Computed values

DFT (r2SCAN) run on Nb interstitial in a-Ti37Al27C36, largest interstitial voids as initial sites, relaxed, arithmetic mean over sites (remark: a learned potential made the glass) finished: magnetic moment of Nb at the saddle point of the jump with the lowest migration barrier = 0.0 μB, nearest-neighbor distance of Nb at the saddle point of the lowest-barrier hop = 2.36 Å